Calculated properties

Task: estimate the optB88-vdW result for YLu3Pt4Sb4 (#215) (remark: doubtful: it includes the strain energy of another functional's geometry).
Answer: mixing energy relative to YPtSb and LuPtSb in the F-43m structure 1.517 meV/atom